* wurtzite AlN (P63mc), S on N's site next to a vacancy of Al, charge -1, spin 1/2, about C1 symmetry, nucleus: Al with 4 N at 1.87 to 1.89 Å, 1.87 Å from the atom with the most spin: hybrid DFT (HSE06) (remark: the isotropic part lacks core polarization) smallest-magnitude principal component of A(²⁷Al) -27.8 MHz, principal ²⁷Al hyperfine coupling of second-largest magnitude -30.8 MHz, largest-magnitude principal value of the ²⁷Al hyperfine tensor -31.2 MHz